Crystal & Symmetry & System & Method & Remark & Result \\
\hline
alpha-quartz silica & - & $\mathrm{Be_{Si}}$, total magnetization (μB): 1 for q = -1, 0 for q = -2 & HISS + one-dimensional multiphonon theory with HSE06 coupling & the carrier changes its orbital on the way; from an extrapolated curve; other routes probably dominate; such values missed their lab check badly, and real capture can be far faster & direct NMP hole capture cross section, 300 K, charge state -2 4.9e-21 cm² \\
amorphous oxide with a metal composition of In:Ga:Zn = 3:1:1 & - & O atom (bonded to 1 In, 1 Ga and 1 Zn at 1.82 to 2.10 Å), quenched sample no. 3, free of defects & HSE06 on r²SCAN geometries & such values missed their lab check; a learned potential made the glass; the sign means little, as η is near 1 & NQCC C_Q for ¹⁷O 4.05 MHz \\
amorphous oxide with a metal composition of In:Ga:Zn = 1:3:6 & - & Ga atom (bonded to 4 O; to 5 O without the defect; 3.36 Å from the defect) at interstitial H (charge +1; as a hydroxyl; nearest metals Zn at 2.4 Å, Ga at 2.5 Å, Zn at 2.6 Å, Zn at 2.8 Å and Zn at 2.9 Å) & HSE06 on r²SCAN geometries & such values missed their lab check; a learned potential made the glass; the sign means little, as η is near 1 & ⁷¹Ga NMR quadrupolar coupling parameter C_Q 11.9 MHz \\
3C-SiC & F-43m & Hf on C's site, neutral, Hf relaxed off the site, like an interstitial beside a vacancy, 1e20 defects/cm³ & PBEsol (partly with r²SCAN force constants) + T-matrix and Boltzmann transport & the same calculation in r2SCAN missed its lab check; from a small supercell, whose images affect the defect strongly & average phonon-defect scattering rate at 2 THz 11 ns⁻¹; average phonon-defect scattering rate at 3 THz 1100 ns⁻¹; average phonon-defect scattering rate at 4 THz 86 ns⁻¹; average phonon-defect scattering rate at 6 THz 160 ns⁻¹; average phonon-defect scattering rate at 8 THz 210 ns⁻¹; average phonon-defect scattering rate at 12 THz 200 ns⁻¹ \\